Computed values

VWCr<sub>2</sub>N<sub>2</sub> in P4mm, No. 99 (on the lattice of NbWCr2N2) was studied in DFT-PBE (remark: doubtful), where its ⟨d<sub>NN</sub>⟩ equals 2.042 Å and its ⟨d<sub>NN</sub>⟩ (V site, 5-fold coordination) equals 2.164 Å.
A 2D form of Cr<sub>2</sub>PbGeI<sub>2</sub> (+1.5% biaxial strain in its plane) was studied in DFT-PBE, where its ⟨d<sub>NN</sub>⟩ equals 2.804 Å, its distance between the outermost atomic planes equals 7.748 Å, its minimum first-shell distance around I equals 2.823 Å and its distance from I to its farthest first-shell neighbor equals 2.883 Å.